Simulation summary

[r²SCAN+rVV10] wurtzite GaN with Sr on 8.33% of the cation sites and Si on 8.33% of the cation sites, stress-free, one quasi-random Ga40Sr4Si4N48 cell, uniform polarization reversal through the layered hexagonal structure: saddle-point volume per cation site = 23.02 Å^3, axial ratio c/a at the transition state = 1.371, computed energy gap (at the transition state) = 1.57 eV
[r²SCAN+rVV10] wurtzite-type Zn0.67Mg0.33O containing Al at 8.33% of cation sites and charge-balancing cation vacancies at 4.17% of cation sites, stress-free, one quasi-random Zn26Mg16Al4O48 cell, uniform polarization reversal through the layered hexagonal structure: saddle-point volume per cation site = 22.48 Å^3, axial ratio c/a at the transition state = 1.431, computed energy gap (at the transition state) = 1.96 eV
[r²SCAN+rVV10] Mg/Sn co-doped zinc-blende GaN (12.5% Mg and 12.5% Sn, as fractions of cation sites), stress-free, one quasi-random Ga36Mg6Sn6N48 cell: cell volume per cation = 23.83 Å^3
[r²SCAN+rVV10] (Be, Sn)-codoped w-AlN with Be on 8.33% and Sn on 8.33% of cation sites, stress-free, one quasi-random Al40Be4Sn4N48 cell, lowest unconstrained path found for polarization reversal in 48 formula units: saddle-point volume per cation site = 21.42 Å^3, axial ratio c/a at the transition state = 1.619, computed energy gap (at the transition state) = 2.90 eV
[r²SCAN+rVV10] polar orthorhombic (Pca21) Hf0.5Zr0.5O2 with Y on 3.12% of the cation sites and H on 1.56% of the anion sites, stress-free, one quasi-random Zr16Hf15YO63H cell, uniform polarization reversal with oxygen crossing the cation planes, through Pbcm: saddle-point volume per cation site = 32.83 Å^3, computed energy gap (at the transition state) = 4.68 eV
[r²SCAN+rVV10] HfO2 (polar orthorhombic Pca2₁) doped with Be on 3.12% of the cation sublattice and charge-balanced by vacancies on 1.56% of O sites, (111) film at -2% biaxial strain, one quasi-random Hf31BeO63 cell, uniform polarization reversal through the tetragonal structure (remark: the tetragonal structure is distorted): saddle-point volume per cation site = 32.78 Å^3, computed energy gap (at the transition state) = 4.81 eV
[r²SCAN+rVV10] polar Pca2₁ phase of HfO2 with 6.25 cat.% Y and 6.25 cat.% Ta, (001) film at 0% biaxial strain, one quasi-random Hf28Y2Ta2O64 cell, uniform polarization reversal with oxygen crossing the cation planes, through Pbcm: saddle-point volume per cation site = 32.55 Å^3, computed energy gap (at the transition state) = 4.27 eV
[r²SCAN+rVV10] ZnO (wurtzite), Cd content 25% of cation sites, (0001) film at +2% biaxial strain, one quasi-random Zn36Cd12O48 cell, uniform polarization reversal through the layered hexagonal structure: saddle-point volume per cation site = 23.75 Å^3, axial ratio c/a at the transition state = 1.413, computed energy gap (at the transition state) = 0.96 eV
[r²SCAN+rVV10] o-Hf0.5Zr0.5O2 (Pca2_1) anion-doped with S on 6.25% of the anion sublattice, stress-free, one quasi-random Hf16Zr16O60S4 cell, uniform polarization reversal with oxygen crossing the cation planes, through Pbcm: saddle-point volume per cation site = 34.24 Å^3, computed energy gap (at the transition state) = 3.13 eV
[r²SCAN+rVV10] wz-AlN alloyed with As at an anion fraction of 8.33%, stress-free, Al48N44As4 cell, lowest unconstrained path found for polarization reversal in 48 formula units: saddle-point volume per cation site = 22.60 Å^3, axial ratio c/a at the transition state = 1.612, computed energy gap (at the transition state) = 3.33 eV
[r²SCAN+rVV10] polar orthorhombic HfO2 (space group 29) with a cation-site Ti fraction of 12.5%, (001) film at +2% biaxial strain, one quasi-random Hf28Ti4O64 cell, uniform polarization reversal with oxygen crossing the cation planes, through Pbcm: saddle-point volume per cation site = 32.50 Å^3, computed energy gap (at the transition state) = 3.10 eV
[r²SCAN+rVV10] wurtzite-type ZnO containing Ga at 12.5% of cation sites and charge-balancing cation vacancies at 6.25% of cation sites, stress-free, one quasi-random Zn39Ga6O48 cell: cell volume per cation = 23.26 Å^3, axial ratio = 1.598, mean internal coordinate u = 0.3882
[r²SCAN+rVV10] polar orthorhombic ZrO2 (space group 29) with a cation-site Ti fraction of 12.5%, (111) film at +2% biaxial strain, one quasi-random Zr28Ti4O64 cell, uniform polarization reversal with oxygen crossing the cation planes, through Pbcm (remark: the polar phase is strongly distorted): saddle-point volume per cation site = 33.51 Å^3, computed energy gap (at the transition state) = 3.32 eV
[r²SCAN+rVV10] Mg-Si co-doped h-BN-like AlN (16.7% Mg, 16.7% Si of cation sites), constrained to be planar, clamped to the wurtzite phase's (0001) plane at -3% biaxial strain, one quasi-random Al32Mg8Si8N48 cell: cell volume per cation = 19.47 Å^3, axial ratio = 1.628, mean biaxial stress (tension positive) = -41.4 GPa
[r²SCAN+rVV10] polar orthorhombic (Pca21) HfO2 with Gd on 6.25% of the cation sites and compensating vacancies on 1.56% of the O sites, clamped to the polar phase's (001) plane at +1% biaxial strain, in its own lowest orientation, one quasi-random Hf30Gd2O63 cell: cell volume per cation = 33.82 Å^3, mean biaxial stress (tension positive) = 2.3 GPa
[r²SCAN+rVV10] wz-GaN alloyed with As at an anion fraction of 2.08%, stress-free, Ga48N47As cell, uniform polarization reversal through the layered hexagonal structure: saddle-point volume per cation site = 22.75 Å^3, axial ratio c/a at the transition state = 1.445, computed energy gap (at the transition state) = 1.65 eV